Simulation summary

DFT (r2SCAN) run on calcium silver nitride Ca2AgN [R3m] finished: ε2^inter(0.5 eV) = 20, ε2^inter(0.75 eV) = 36, ε2^inter(1 eV) = 39, ε2^inter(1.25 eV) = 13, ε2^inter(1.5 eV) = 5.8, ε2^inter(2 eV) = 5.6